Q: What does r2SCAN give for Nb3SnS6 (P6322)?
A: The formation energy is -1.19 eV/atom.

Task: estimate the SevenNet-l3i5 (machine-learned potential) result for Sn₄AgAu₃ (R3).
Answer: formation energy -0.08 eV/atom

Q: What does PET-OMat-S (machine-learned potential) give for TiCu5As (P4/mmm)?
A: The GH is 17.39 GPa, the polycrystalline Young's modulus (Hill) is 49.61 GPa, the c11 is 117.4 GPa, the c12 is 109.5 GPa, the c13 is 105.7 GPa and the c33 is 136.4 GPa.

Q: What does PBEsol give for A15 SnV₃ (Pm3̄n)?
A: The average DOS within approximately ±0.2 eV of the Fermi level is 1.613 states/eV per atom.

Task: estimate the PBEsol result for PdCo₂Fe (P4/mmm).
Answer: mean atomic volume 11.8 Å³/atom

Q: What does r2SCAN+D3(BJ) give for Zr₂Hf₂S₇Se (P3m1) (+2% uniaxial deformation along [0001], cell otherwise fixed)?
A: The calculated band gap is 0.75 eV.

Task: estimate the HSE06 result for Pt₃Pd₃V₂ (Fmmm).
Answer: formation energy -0.60 eV/atom

Task: estimate the PBEsol result for PtAg₃Co₃Rh (P4̄m2).
Answer: magnetic moment per atom 0.84 μ_B/atom